Q: What does PBEsol give for Na2TlPSe4 (I-42m)?
A: The enthalpy of formation is -0.6 eV per atom.